Ce2RhIr3Si4 in No. 115 by DFT (r2SCAN) -> V/N 17 Å^3/atom
Co3Pd3Pt2 in No. 65 by DFT (r2SCAN) -> V/N 14 Å^3/atom
Sc2Nb3Ge4 in No. 14 by DFT (r2SCAN) -> V/N 18 Å^3/atom
C20H24Cd2Cl4N2O4 in No. 2 by r2SCAN+rVV10 -> V/N 11 Å^3/atom
Sc3Pd2Cu in No. 123 by DFT (r2SCAN) -> V/N 18 Å^3/atom
Mg3Ni2PtIn3 in P-62m by DFT (r2SCAN) -> V/N 17 Å^3/atom
Ag6IrBr12 in No. 148 by r2SCAN+rVV10 -> V/N 26 Å^3/atom
Ba3In2Te6 in No. 15 by r2SCAN+rVV10 -> V/N 39 Å^3/atom